* Ga₄SnSb₂S [#42]: PBEsol atomic volume 27 Å³ per atom
* (110) magnesium cyanamide surface [#122], 15.8 Å slab: HSE06 (remark: doubtful: the cells may differ in a second way, such as a distortion that only some of them made, so their differences needn't come from the stated change) calculated bandgap 5.3 eV
* (112̄0) InBP₂ surface [#156], 3.6 Å slab: PBEsol+D3 (remark: doubtful: it includes the strain energy of another functional's geometry) surface energy 0.4 J/m^2
* ZrTi2MoZn2 [Cmmm]: PBEsol calculated bandgap 0.0 eV
* Zr₂SbP [#194]: PBEsol calculated bandgap 0.0 eV
* Zr₆FeAl₂ [#189], neutral Fe-on-Al antisite (FeAl), 27 atoms per supercell, pure elements as reference: MS-B86bl formation enthalpy 1.4 eV
* Ba₃Fe₂SnO₉ [#164]: PBEsol C44 83.84 GPa, highest Gamma-point phonon wavenumber of the calculated cell 679.2 cm^-1, largest local spin magnetic moment μ_spin 3.074 μ_B, Poisson's ratio (Hill) 0.253, polycrystalline longitudinal sound velocity 6.315 km/s, shear sound speed (polycrystalline) 3.630 km/s
* La3Sb [Pm-3m], (111) surface, 8.5 Å film: HISS calculated bandgap 0.0 eV
* ZrAu₆Ag [#12], neutral vacant Au site (VAu) (next to 2 Ag, 8 Au and 2 Zr), 32 atoms per supercell, pure elements as reference: HSE06 (remark: doubtful: it includes the strain energy of another functional's geometry) formation enthalpy 1.2 eV
* Sc₂SbBi [#194], P dopant on a Sb site (PSb), doped with 12.5% phosphorus: SG4 mean density of states in a window of roughly ±0.4 eV centred on E_F 0.332 states/eV per atom
* SnSb₃Te₆, Se dopant on a Te site (SeTe) (site 3 of 6) in a sheet, 1 in every 12 substituted: r2SCAN+D3(BJ)-ATM work function 4.9 eV
* L12 NbRh₃, Ca dopant on a Nb site (CaNb), doped with 12.5% calcium: SG4 mean density of states in a window of roughly ±0.4 eV centred on E_F 0.714 states/eV per atom
* Hf₃ZrSeTe₇, Bi dopant on a Hf site (BiHf) (site 1 of 3) in a sheet, 1 in every 12 substituted: r2SCAN cell length a 4.008 Å, b-axis length 13.88 Å, vertical distance between the top and bottom atoms 3.659 Å, average bond length at the dopant site (6 nearest neighbors) 3.048 Å, ΔA_atom/A_atom 1.034 %
* CaAuGa, (100)-oriented film, ~8 Å thick, indexed on the ordered crystal's axes, outermost Ca replaced by Sr: OFR2 work function 2.5 eV
* KCrC4H4O10 [C2/m], neutral O vacancy (site 1 of 3), 40-atom cell, from the pure elements: r2SCAN formation enthalpy 4.0 eV
* Ca3N2 [P-3m1], (10-11) surface, 17.8 Å film: LDA conduction band minimum below the vacuum level 1.4 eV
* RuIr2Si2 [P-3m1]: r2SCAN atomic volume 14 Å³ per atom
* (100) In₃Ga₂PSb₄ surface [#44], 6.6 Å slab: HSE06 calculated bandgap 0.5 eV
* SrIrZn₂ [#194], Al dopant on a Zn site (AlZn), 1 in every 16 substituted: LDA (remark: doubtful: it includes the strain energy of another functional's geometry) substitution energy -0.8 eV
* B2 IrAl [#221], Au dopant on an Ir site (AuIr), 1 in every 16 substituted: r2SCAN substitution energy 2.5 eV
* Sr₂Au₃Ga [#25], Zn dopant on a Ga site (ZnGa), 1 in every 4 substituted: mBEEF mean density of states in a window of roughly ±0.4 eV centred on E_F 0.496 states/eV per atom
* In₂CuAu₃Sn₃ [#156], neutral vacant In site (VIn) (4-fold site), simulation box of 36 atoms: r2SCAN mean density of states in a window of roughly ±0.4 eV centred on E_F 0.356 states/eV per atom
* (010) InAlSe₂ surface [#2], 20.2 Å slab: TM ionization potential 5.0 eV
* InSbO₃ [#148], atomically thin sheet, layer count 1: r2SCAN conduction band minimum below the vacuum level 2.0 eV